Simulation summary

monoclinic hafnium oxide (No. 14), Hg atom occupying a Hf lattice site, net spin moment: 1 μB for charge +1, 0 μB for charge 0; DD-r2SCAN (remark: such values missed their lab check); photon energy of vertical emission on electron capture at charge +1, if radiative: 3.84 eV; vertical defect-to-conduction-band transition energy, initial charge 0: 6.04 eV